First-principles data

Within LDA, Pt3SeS5 (P3m1) (+3% biaxial strain in the (0001) plane, other dimensions held) is found to have a calculated band gap of 0.00 eV.
cadmium selenite (CdSeO3) (Pnma) was studied in HSE, where its calculated band gap equals 4.75 eV.
When unstrained ZnSe0.5Te0.5 (alloy, F-43m) is measured, the band gap is 2.3 eV. Within LDA, Zn2SeTe (P3m1) (+1.5% biaxial strain in the (11-20) plane, other dimensions held) is found to have a calculated band gap of 0.31 eV.
TlInTi2S6 (Pmm2) was studied in PBE0 (remark: doubtful: the step to a band edge, which was taken from another method's bands, may not hold here), where its calculated band gap equals 1.47 eV.